Calculated properties

4H-silicon carbide, Cl–H defect pair (Cl_C–H_i), at the k site of C, total magnetic moment 0 μ_B for q = +2 and 1 μ_B for q = +1 by DFT-r2SCAN (remark: depends on the cell's size; such values missed their lab check) -> reorganization energy in charge state +2, from the optimized geometry of charge state +1 0.67 eV, Huang–Rhys factor in charge state +2, starting from the geometry of charge state +1 13, effective phonon frequency ħΩ for charge state +2 in the +2/+1 configuration coordinate diagram 48 meV, reorganization energy in charge state +1, from the optimized geometry of charge state +2 0.37 eV, Huang–Rhys factor in charge state +1, starting from the geometry of charge state +2 7.8, effective phonon frequency ħΩ for charge state +1 in the +2/+1 configuration coordinate diagram 40 meV